- Sr₄Ru₂CoNiSi₄ (space group P1, triclinic): MACE-MPA-0 (machine-learned potential) VRH shear modulus G 23.77 GPa, E_VRH 58.42 GPa, highest zone-center phonon frequency of the computed cell 337.7 cm⁻¹, energy relative to the I4̄2m ordering 2.135 meV atom⁻¹, isotropic Poisson ratio (VRH) 0.229, polycrystalline longitudinal elastic wave velocity v_l 3.863 km s⁻¹
- PtInSi (space group P4/nmm, tetragonal): HSE06 computed bandgap energy 0.00 eV
- TiS₂, sheet, +3% biaxial strain in its plane: LDA ionization potential (IP) 5.99 eV
- Y2Re2CSi2 (space group C2/m): r2SCAN first-shell ⟨d⟩ at the Re site 1.938 Å
- Cu₃AgSn₅ (space group I4̄m2, tetragonal): vdW-DF2 (remark: doubtful) near-Fermi-level density of states (DOS, window half-width ≈ 0.2 eV) 0.377 states/eV per atom
- Ni₇Sn (space group Fm3̄m, cubic): SOGGA net magnetic moment μ 0.32 μ_B/atom
- InCuO (space group P21/m): HSE06 (remark: doubtful: it includes the strain energy of another functional's geometry) E_form -0.45 eV atom⁻¹
- Sc₃YSe₃S₃ (space group R3, rhombohedral): MS0 computed smallest direct gap 2.248 eV
- Li₄HF₃ (space group Pm3̄m, cubic), +1.5% uniaxial strain along [111]: HSE06 computed smallest direct gap 8.552 eV, strain energy E_s 0.583 meV atom⁻¹, uniaxial normal stress (compression negative) 2.084 GPa
- CoNiAl₁₂ (space group P1̄, triclinic), +2.4% uniaxial strain along [001], other dimensions held: HSE06 computed bandgap energy 0.00 eV
- Ba₃SrCu₄O₈ (space group Cm, monoclinic), +3% biaxial strain in the (010) plane, other dimensions held: MACE-MPA-0 (machine-learned potential) strain energy E_s 16.63 meV atom⁻¹, mean in-plane stress σ_∥ (positive = tensile) 4.913 GPa
- Ag₅Si (space group P6̄2m, hexagonal): SCAN near-Fermi-level density of states (DOS, window half-width ≈ 0.2 eV) 0.337 states/eV per atom
- Nd₂NiO₄ (space group I4/mmm, tetragonal): PBEsol+SOC computed bandgap energy 0.00 eV
- FeZn₃O₄ (space group Amm2, orthorhombic), spins up-up-down: PBEsol (remark: doubtful) total energy with respect to the ferromagnetically initialised state 2.223 meV per Fe atom
- Au₅In₂Sn₂ (space group P3̄m1, trigonal), at 0.5 GPa: LDA (remark: doubtful) near-Fermi-level density of states (DOS, window half-width ≈ 0.2 eV) 0.334 states/eV per atom
- PdInF₆ (space group P2/c, monoclinic): r2SCAN near-Fermi-level density of states (DOS, window half-width ≈ 0.4 eV) 0.366 states/eV per atom, energy relative to the P1̄ ordering -37.62 meV atom⁻¹